Computed values

InGa2Te3 in C2/m by PET-OMAD-S+D3(BJ) (machine-learned potential) -> frequency of the lowest Γ-point optical mode (negative values denote imaginary frequencies) 31.76 cm^-1
tetragonal CHN, under 2 GPa by LDA -> frequency of the lowest Γ-point optical mode (negative values denote imaginary frequencies) 306.8 cm^-1